Relaxed structures from a DFT study of Pd on Ge's site at the 30° Shockley partial in Ge (Fd-3m)

They can include metastable forms and reference structures, such as a clean host or a free molecule. Learned potentials proposed many of the starting structures, and made any amorphous part.

The defect in the perfect supercell (Ge575Pd, charge +1, net moment 1 μB), relaxed in r2SCAN:
576
Lattice="20.8635 -19.6703 0 20.8635 19.6703 0 0 0 16.0607" pbc="T T T"
Ge 20.866 -17.207 0.003
Ge 23.185 -16.389 0
Ge 16.229 -13.93 0.002
Ge 18.547 -13.112 0.001
Ge 11.591 -10.655 0.002
Ge 18.546 -10.653 -0.001
Ge 13.909 -9.835 0.001
Ge 13.909 -7.376 0
Ge 9.272 -6.557 0.001
Ge 9.273 -4.098 0.001
Ge 37.109 -4.086 0.016
Ge 4.638 -3.278 0.002
Ge 11.591 -3.279 -0.001
Ge 32.458 -3.265 0.028
Ge 4.637 -0.819 0.002
Ge 25.501 -0.82 -0.001
Ge 32.459 -0.8 0.012
Ge 39.415 -0.812 0.008
Ge 0.006 0.005 0.004
Ge 6.956 0.001 -0.001
Ge 27.819 -0.001 0
Ge 34.777 0.007 0.012
Ge 6.956 2.46 -0.002
Ge 20.863 2.46 -0.001
Ge 27.818 2.458 0.002
Ge 34.775 2.467 0.007
Ge 23.181 3.279 0
Ge 30.136 3.276 0.005
Ge 37.094 3.281 0.005
Ge 23.181 5.737 0.001
Ge 30.137 5.736 0.003
Ge 18.544 6.56 -0.001
Ge 25.499 6.557 0.002
Ge 32.454 6.556 0.003
Ge 18.544 9.018 -0.001
Ge 25.499 9.015 0.002
Ge 20.862 9.837 0.002
Ge 27.817 9.834 0.002
Ge 20.86 12.295 0.004
Ge 27.818 12.293 0.002
Ge 16.249 13.128 0.024
Ge 23.18 13.115 0.003
Ge 23.182 15.573 0.005
Ge 18.561 16.402 0.012
Ge 19.707 -16.389 2.01
Ge 19.706 -13.931 2.008
Ge 26.66 -13.933 2.004
Ge 15.069 -13.112 2.01
Ge 22.025 -13.111 2.006
Ge 15.069 -10.653 2.008
Ge 22.024 -10.653 2.004
Ge 28.982 -10.654 2
Ge 10.431 -9.836 2.01
Ge 17.387 -9.834 2.006
Ge 24.344 -9.834 2.002
Ge 10.431 -7.377 2.009
Ge 17.388 -7.376 2.005
Ge 24.354 -7.377 1.994
Ge 31.309 -7.371 1.988
Ge 12.749 -6.557 2.007
Ge 19.705 -6.554 2.003
Ge 26.679 -6.554 1.99
Ge 33.623 -6.542 2.028
Ge 5.796 -4.098 2.01
Ge 12.75 -4.098 2.007
Ge 19.706 -4.096 2.004
Ge 26.663 -4.098 2.002
Ge 33.614 -4.086 2.033
Ge 8.114 -3.278 2.008
Ge 15.068 -3.278 2.005
Ge 22.023 -3.277 2.004
Ge 28.981 -3.281 2.005
Ge 35.935 -3.273 2.019
Ge 1.162 -0.817 2.012
Ge 8.114 -0.819 2.007
Ge 15.068 -0.819 2.005
Ge 22.023 -0.818 2.005
Ge 28.98 -0.821 2.007
Ge 35.936 -0.815 2.019
Ge 3.48 0.002 2.01
Ge 10.432 0.001 2.005
Ge 17.385 0.001 2.004
Ge 24.341 0.001 2.006
Ge 31.293 0.005 2.022
Ge 38.253 0.005 2.015
Ge 3.479 2.46 2.008
Ge 10.432 2.461 2.004
Ge 17.386 2.461 2.003
Ge 24.341 2.459 2.008
Ge 31.297 2.464 2.014
Ge 38.253 2.463 2.013
Ge 5.797 3.279 2.006
Ge 12.75 3.281 2.002
Ge 19.704 3.28 2.006
Ge 26.659 3.278 2.009
Ge 33.614 3.281 2.015
Ge 12.749 5.742 2
Ge 19.704 5.738 2.006
Ge 26.658 5.737 2.01
Ge 33.614 5.74 2.011
Ge 8.115 6.558 2.002
Ge 15.061 6.573 1.992
Ge 22.022 6.558 2.009
Ge 28.977 6.555 2.011
Ge 15.061 9.044 1.99
Ge 22.022 9.016 2.009
Ge 28.977 9.014 2.01
Ge 10.435 9.841 1.995
Ge 17.386 9.84 2.007
Ge 24.34 9.835 2.01
Ge 17.402 12.295 2.033
Ge 24.339 12.293 2.011
Ge 19.717 13.12 2.017
Ge 26.658 13.113 2.01
Ge 19.712 15.576 2.019
Ge 22.029 16.396 2.014
Ge 20.865 -17.21 4.018
Ge 23.183 -16.391 4.015
Ge 16.229 -13.931 4.018
Ge 23.183 -13.933 4.013
Ge 18.547 -13.112 4.015
Ge 25.5 -13.113 4.011
Ge 11.592 -10.654 4.017
Ge 18.547 -10.653 4.013
Ge 25.501 -10.655 4.009
Ge 13.91 -9.835 4.016
Ge 20.865 -9.834 4.011
Ge 27.819 -9.835 4.006
Ge 13.91 -7.376 4.015
Ge 20.869 -7.376 4.007
Ge 27.822 -7.377 4.003
Ge 9.271 -6.557 4.017
Ge 16.228 -6.556 4.013
Ge 23.19 -6.554 4.004
Ge 30.138 -6.554 3.997
Ge 9.272 -4.099 4.016
Ge 16.228 -4.097 4.013
Ge 23.184 -4.097 4.01
Ge 30.139 -4.097 4.014
Ge 37.094 -4.092 4.026
Ge 4.639 -3.278 4.018
Ge 11.591 -3.279 4.014
Ge 18.546 -3.277 4.012
Ge 25.502 -3.278 4.011
Ge 32.453 -3.269 4.037
Ge 4.638 -0.819 4.017
Ge 11.59 -0.819 4.013
Ge 18.546 -0.818 4.012
Ge 25.501 -0.82 4.013
Ge 32.456 -0.813 4.027
Ge 39.412 -0.817 4.022
Ge 0.002 0.002 4.019
Ge 6.955 0 4.015
Ge 13.908 0.001 4.011
Ge 20.864 0.002 4.013
Ge 27.819 -0.001 4.015
Ge 34.775 0.004 4.024
Ge 6.955 2.459 4.013
Ge 13.908 2.46 4.01
Ge 20.863 2.46 4.014
Ge 27.819 2.457 4.016
Ge 34.775 2.462 4.022
Ge 9.272 3.279 4.012
Ge 16.223 3.284 4.006
Ge 23.182 3.279 4.016
Ge 30.135 3.279 4.022
Ge 37.092 3.281 4.02
Ge 9.273 5.737 4.01
Ge 16.224 5.748 4.005
Ge 23.181 5.737 4.016
Ge 30.137 5.738 4.019
Ge 11.59 6.558 4.008
Ge 18.544 6.558 4.013
Ge 25.499 6.557 4.018
Ge 32.455 6.557 4.019
Ge 11.59 9.017 4.005
Ge 18.545 9.016 4.017
Ge 25.499 9.015 4.018
Ge 13.907 9.839 4.008
Ge 20.863 9.837 4.017
Ge 27.817 9.833 4.019
Ge 13.92 12.294 4.032
Ge 20.869 12.294 4.026
Ge 27.816 12.292 4.019
Ge 16.232 13.119 4.029
Ge 23.186 13.116 4.021
Ge 23.184 15.573 4.022
Ge 18.549 16.395 4.024
Ge 19.705 -16.391 6.025
Ge 19.705 -13.933 6.023
Ge 26.659 -13.934 6.018
Ge 15.069 -13.112 6.025
Ge 22.022 -13.113 6.021
Ge 15.069 -10.654 6.023
Ge 22.023 -10.655 6.019
Ge 28.976 -10.656 6.013
Ge 10.432 -9.836 6.025
Ge 17.388 -9.834 6.021
Ge 24.34 -9.836 6.016
Ge 10.432 -7.377 6.024
Ge 17.389 -7.376 6.019
Ge 24.34 -7.378 6.014
Ge 31.294 -7.378 6.004
Ge 12.75 -6.557 6.022
Ge 19.708 -6.554 6.016
Ge 26.656 -6.556 6.009
Ge 33.606 -6.552 6.024
Ge 5.795 -4.099 6.026
Ge 12.75 -4.098 6.021
Ge 19.706 -4.096 6.019
Ge 26.659 -4.098 6.019
Ge 33.615 -4.096 6.038
Ge 8.114 -3.279 6.024
Ge 15.068 -3.278 6.02
Ge 22.024 -3.277 6.019
Ge 28.976 -3.277 6.021
Ge 35.932 -3.277 6.033
Ge 1.16 -0.819 6.027
Ge 8.113 -0.821 6.022
Ge 15.068 -0.819 6.019
Ge 22.024 -0.819 6.02
Ge 28.978 -0.819 6.024
Ge 35.933 -0.818 6.031
Ge 3.478 0 6.024
Ge 10.431 -0.001 6.021
Ge 17.385 0.002 6.018
Ge 24.342 0 6.021
Ge 31.294 0.002 6.033
Ge 38.251 0.001 6.029
Ge 3.478 2.458 6.022
Ge 10.431 2.457 6.019
Ge 17.385 2.464 6.016
Ge 24.341 2.458 6.023
Ge 31.297 2.46 6.03
Ge 38.251 2.459 6.027
Ge 5.795 3.278 6.021
Ge 12.748 3.277 6.018
Ge 19.703 3.28 6.021
Ge 26.66 3.277 6.024
Ge 33.615 3.28 6.029
Ge 12.748 5.735 6.015
Ge 19.703 5.739 6.023
Ge 26.659 5.735 6.025
Ge 33.615 5.738 6.026
Ge 8.113 6.556 6.017
Ge 15.065 6.554 6.016
Ge 22.021 6.558 6.024
Ge 28.978 6.553 6.028
Ge 15.07 9.011 6.013
Ge 22.021 9.016 6.026
Ge 28.978 9.013 6.027
Ge 10.43 9.834 6.012
Ge 17.385 9.836 6.024
Ge 24.339 9.835 6.026
Ge 17.391 12.293 6.035
Ge 24.337 12.292 6.032
Ge 19.706 13.117 6.031
Ge 26.657 13.113 6.028
Ge 19.706 15.575 6.031
Ge 22.024 16.393 6.028
Ge 20.863 -17.212 8.032
Ge 23.181 -16.393 8.03
Ge 16.228 -13.933 8.032
Ge 23.18 -13.935 8.028
Ge 18.546 -13.113 8.03
Ge 25.498 -13.116 8.025
Ge 11.592 -10.655 8.033
Ge 18.545 -10.655 8.029
Ge 25.497 -10.658 8.023
Ge 13.91 -9.835 8.031
Ge 20.863 -9.835 8.026
Ge 27.814 -9.838 8.02
Ge 13.911 -7.376 8.03
Ge 20.863 -7.377 8.025
Ge 27.811 -7.38 8.016
Ge 9.273 -6.558 8.032
Ge 16.229 -6.556 8.028
Ge 23.18 -6.555 8.021
Ge 30.125 -6.558 8.004
Ge 9.273 -4.099 8.031
Ge 16.228 -4.097 8.028
Ge 23.183 -4.098 8.027
Ge 30.136 -4.1 8.028
Ge 37.089 -4.097 8.041
Ge 4.635 -3.279 8.034
Ge 11.591 -3.28 8.029
Ge 18.545 -3.276 8.027
Ge 25.501 -3.277 8.028
Ge 32.452 -3.28 8.045
Ge 4.636 -0.821 8.032
Ge 11.59 -0.821 8.028
Ge 18.545 -0.816 8.027
Ge 25.501 -0.82 8.03
Ge 32.456 -0.822 8.04
Ge 39.409 -0.82 8.036
Ge 0 0 8.034
Ge 6.954 -0.002 8.03
Ge 13.909 -0.003 8.027
Ge 20.864 0.001 8.028
Ge 27.819 -0.001 8.032
Ge 34.773 -0.001 8.039
Ge 6.953 2.456 8.028
Ge 13.908 2.456 8.024
Ge 20.863 2.459 8.029
Ge 27.819 2.457 8.033
Ge 34.774 2.458 8.035
Ge 9.271 3.275 8.026
Ge 16.226 3.275 8.026
Ge 23.181 3.278 8.03
Ge 30.138 3.271 8.04
Ge 37.091 3.279 8.034
Ge 9.271 5.733 8.024
Ge 16.228 5.734 8.023
Ge 23.181 5.737 8.032
Ge 30.139 5.733 8.038
Ge 11.588 6.553 8.022
Ge 18.543 6.557 8.031
Ge 25.499 6.556 8.033
Ge 32.455 6.556 8.034
Ge 11.586 9.011 8.02
Ge 18.544 9.016 8.032
Ge 25.499 9.014 8.034
Ge 13.904 9.829 8.019
Ge 20.861 9.836 8.035
Ge 27.817 9.834 8.034
Ge 13.912 12.284 8.017
Ge 20.852 12.293 8.043
Ge 27.818 12.292 8.034
Ge 16.222 13.114 8.04
Ge 23.174 13.114 8.04
Ge 23.18 15.572 8.036
Ge 18.544 16.392 8.039
Ge 19.704 -16.392 10.039
Ge 19.704 -13.934 10.038
Ge 26.656 -13.937 10.032
Ge 15.069 -13.115 10.04
Ge 22.022 -13.114 10.035
Ge 15.069 -10.655 10.039
Ge 22.02 -10.656 10.034
Ge 28.974 -10.66 10.026
Ge 10.432 -9.836 10.04
Ge 17.387 -9.835 10.036
Ge 24.339 -9.836 10.03
Ge 10.432 -7.377 10.04
Ge 17.387 -7.376 10.036
Ge 24.335 -7.379 10.03
Ge 31.281 -7.38 10.008
Ge 12.751 -6.557 10.038
Ge 19.705 -6.555 10.034
Ge 26.652 -6.556 10.02
Ge 33.598 -6.567 10.019
Ge 5.795 -4.1 10.04
Ge 12.75 -4.098 10.037
Ge 19.705 -4.096 10.035
Ge 26.661 -4.099 10.036
Ge 8.113 -3.28 10.039
Ge 15.068 -3.278 10.036
Ge 22.023 -3.277 10.035
Ge 28.98 -3.28 10.037
Ge 1.157 -0.821 10.041
Ge 8.113 -0.822 10.037
Ge 15.068 -0.82 10.035
Ge 22.023 -0.819 10.036
Ge 28.979 -0.822 10.04
Ge 35.932 -0.824 10.045
Ge 3.476 -0.002 10.039
Ge 10.431 -0.003 10.036
Ge 17.385 0.001 10.036
Ge 24.341 0.001 10.037
Ge 38.249 -0.001 10.043
Ge 3.476 2.456 10.037
Ge 10.43 2.455 10.033
Ge 17.386 2.461 10.036
Ge 24.341 2.459 10.038
Ge 38.25 2.458 10.041
Ge 5.794 3.275 10.035
Ge 12.748 3.271 10.032
Ge 19.704 3.279 10.037
Ge 26.659 3.278 10.04
Ge 33.614 3.276 10.043
Ge 12.748 5.728 10.027
Ge 19.704 5.737 10.039
Ge 26.659 5.736 10.04
Ge 33.614 5.736 10.042
Ge 15.065 6.545 10.032
Ge 8.11 6.552 10.03
Ge 22.022 6.557 10.039
Ge 28.977 6.555 10.042
Ge 15.07 9.004 10.017
Ge 22.021 9.015 10.042
Ge 28.978 9.014 10.041
Ge 10.427 9.831 10.026
Ge 17.38 9.834 10.042
Ge 24.339 9.834 10.041
Ge 24.339 12.292 10.043
Ge 26.657 13.113 10.041
Ge 19.7 15.571 10.047
Ge 22.02 16.391 10.044
Ge 33.611 -4.109 10.054
Ge 35.927 -3.283 10.05
Ge 31.3 -0.018 10.053
Ge 31.3 2.449 10.05
Ge 17.354 12.291 10.059
Ge 19.684 13.115 10.056
Ge 20.862 -17.214 12.047
Ge 23.181 -16.394 12.045
Ge 16.227 -13.933 12.048
Ge 23.179 -13.936 12.043
Ge 18.546 -13.114 12.045
Ge 25.498 -13.118 12.04
Ge 11.591 -10.655 12.048
Ge 18.545 -10.655 12.044
Ge 25.493 -10.66 12.038
Ge 13.909 -9.835 12.046
Ge 20.864 -9.835 12.042
Ge 27.813 -9.841 12.032
Ge 13.91 -7.376 12.045
Ge 20.864 -7.376 12.042
Ge 27.798 -7.387 12.03
Ge 9.272 -6.557 12.047
Ge 16.228 -6.556 12.044
Ge 23.184 -6.556 12.04
Ge 30.12 -6.563 12.011
Ge 9.273 -4.099 12.046
Ge 16.228 -4.098 12.043
Ge 23.183 -4.097 12.042
Ge 30.142 -4.106 12.046
Ge 4.636 -3.28 12.048
Ge 11.591 -3.279 12.045
Ge 18.545 -3.277 12.043
Ge 25.501 -3.278 12.043
Ge 4.635 -0.822 12.046
Ge 11.591 -0.82 12.044
Ge 18.546 -0.818 12.043
Ge 25.501 -0.82 12.044
Ge -0.001 -0.003 12.049
Ge 6.954 -0.003 12.045
Ge 13.909 -0.001 12.043
Ge 20.863 0.001 12.043
Ge 27.819 -0.002 12.047
Ge 6.952 2.455 12.043
Ge 13.909 2.459 12.042
Ge 20.863 2.459 12.045
Ge 27.818 2.457 12.048
Ge 9.27 3.27 12.041
Ge 16.225 3.28 12.044
Ge 23.181 3.279 12.046
Ge 37.092 3.276 12.049
Ge 9.267 5.728 12.037
Ge 16.225 5.741 12.044
Ge 23.181 5.737 12.047
Ge 30.137 5.736 12.049
Ge 11.585 6.537 12.034
Ge 18.544 6.558 12.046
Ge 25.499 6.556 12.048
Ge 32.455 6.556 12.048
Ge 11.585 8.993 12.029
Ge 18.542 9.016 12.049
Ge 25.499 9.015 12.048
Ge 13.898 9.811 12.028
Ge 20.86 9.836 12.048
Ge 27.817 9.834 12.048
Ge 27.818 12.293 12.048
Ge 23.178 13.114 12.05
Ge 23.181 15.572 12.05
Ge 37.078 -4.105 12.062
Ge 32.475 -3.328 12.091
Ge 32.465 -0.843 12.069
Ge 39.406 -0.823 12.051
Ge 34.774 -0.006 12.054
Ge 34.773 2.459 12.052
Ge 30.136 3.275 12.05
Ge 13.812 12.264 12.054
Ge 20.858 12.294 12.052
Ge 16.158 13.106 12.08
Ge 18.539 16.387 12.055
Ge 26.656 -13.935 14.048
Ge 22.022 -10.654 14.05
Ge 28.966 -10.659 14.04
Ge 24.342 -9.835 14.047
Ge 24.342 -7.378 14.048
Ge 31.348 -7.386 13.965
Ge 19.705 -6.555 14.05
Ge 26.664 -6.556 14.044
Ge 26.663 -4.097 14.049
Ge 22.023 -3.277 14.05
Ge 10.431 2.458 14.05
Ge 12.749 3.277 14.049
Ge 12.748 5.738 14.046
Ge 8.115 6.549 14.045
Ge 15.059 9.028 14.048
Ge 10.433 9.825 14.03
Ge 19.707 -16.391 14.055
Ge 19.704 -13.931 14.053
Ge 15.069 -13.114 14.055
Ge 22.024 -13.113 14.051
Ge 15.068 -10.654 14.054
Ge 10.431 -9.836 14.055
Ge 17.387 -9.835 14.052
Ge 10.432 -7.377 14.054
Ge 17.387 -7.376 14.051
Ge 12.75 -6.557 14.053
Pd 33.62 -6.563 14.058
Ge 5.796 -4.099 14.055
Ge 12.75 -4.098 14.052
Ge 19.705 -4.097 14.05
Ge 33.639 -4.144 14.13
Ge 8.114 -3.279 14.054
Ge 15.068 -3.278 14.051
Ge 28.983 -3.282 14.052
Ge 35.939 -3.276 14.075
Ge 1.159 -0.819 14.056
Ge 8.113 -0.82 14.053
Ge 15.068 -0.819 14.05
Ge 22.023 -0.819 14.051
Ge 28.978 -0.823 14.055
Ge 35.933 -0.807 14.065
Ge 3.478 -0.001 14.054
Ge 10.432 -0.001 14.051
Ge 17.385 0.002 14.051
Ge 24.341 0 14.052
Ge 31.296 -0.005 14.061
Ge 38.257 0.002 14.061
Ge 3.477 2.458 14.053
Ge 17.386 2.461 14.05
Ge 24.341 2.459 14.053
Ge 31.297 2.459 14.057
Ge 38.251 2.463 14.057
Ge 5.796 3.276 14.051
Ge 19.704 3.28 14.052
Ge 26.659 3.278 14.055
Ge 33.614 3.278 14.058
Ge 19.704 5.738 14.053
Ge 26.659 5.736 14.055
Ge 33.614 5.738 14.056
Ge 15.063 6.563 14.051
Ge 22.021 6.558 14.054
Ge 28.977 6.555 14.056
Ge 22.021 9.016 14.055
Ge 28.977 9.014 14.056
Ge 17.38 9.84 14.054
Ge 24.339 9.835 14.056
Ge 17.371 12.299 14.062
Ge 24.339 12.293 14.057
Ge 19.696 13.116 14.057
Ge 26.658 13.113 14.056
Ge 19.704 15.574 14.061
Ge 22.024 16.393 14.057
Ge 27.848 -7.378 16.034
Ge 30.196 -6.559 16.011
Ge 11.595 9.03 16.045
Ge 13.896 9.899 16.032
Ge 23.183 -13.931 16.059
Ge 25.503 -13.112 16.057
Ge 25.501 -10.653 16.054
Ge 20.865 -9.834 16.058
Ge 27.825 -9.834 16.051
Ge 20.865 -7.375 16.057
Ge 16.227 -6.556 16.059
Ge 23.184 -6.554 16.055
Ge 16.228 -4.097 16.059
Ge 23.184 -4.097 16.057
Ge 30.148 -4.101 16.057
Ge 18.545 -3.277 16.058
Ge 25.502 -3.278 16.057
Ge 11.591 -0.82 16.059
Ge 18.545 -0.818 16.058
Ge 13.909 0 16.058
Ge 20.863 0.001 16.058
Ge 13.909 2.459 16.057
Ge 9.274 3.28 16.057
Ge 16.225 3.281 16.057
Ge 9.275 5.741 16.055
Ge 16.225 5.742 16.056
Ge 11.593 6.564 16.052
Ge 13.911 12.389 16.055
